Simulation summary

With PBE+D3(BJ), we obtain for orthorhombic SiPBr in #46 (+3% [001] uniaxial strain, lateral dimensions fixed) an average nearest-neighbor distance ⟨dNN⟩ of 2.267 Å, a d_min(P–first shell) of 2.155 Å and a maximum first-shell bond length around phosphorus of 2.155 Å.

Calculations on monoclinic Pt2Ni2GeSi3 in #6 (+2% [100] uniaxial strain, lateral dimensions fixed) with PBEsol yield an average nearest-neighbor distance ⟨dNN⟩ of 2.356 Å, a d_min(Pt–first shell) of 2.384 Å and a maximum first-shell bond length around platinum of 2.880 Å.

With PBE, we obtain for NbTaC2 in P4/mmm (on the lattice of VTaC2) an average nearest-neighbor distance ⟨dNN⟩ of 2.167 Å and a Nb-site bond length averaged over the 6 nearest neighbours of 2.173 Å.

Calculations on B4N3As in Pmm2 (on the lattice of B4N3P) with PBE+D3(BJ) yield an average nearest-neighbor distance ⟨dNN⟩ of 1.507 Å and an As-site bond length averaged over the 3 nearest neighbours of 1.740 Å.